## β-Si₃N₄(0001) covered with NH₂ (6.0 nm⁻²) and NH (6.0 nm⁻²), band of the N-H stretch of weakly hydrogen-bonded NH bonded to Hf and Si (one mode per cell) at the reacting site after the step N-H* + Hf(NEtMe)4 → N-Hf(NEtMe)3* + HNEtMe, 1.5 nm² surface cell
r2SCAN+rVV10 results
remark: such values missed their lab check in r2SCAN+rVV10; the product may have lower forms; rough for a hydrogen-bonded group
Morse-estimated fundamental ν01: 3353 1/cm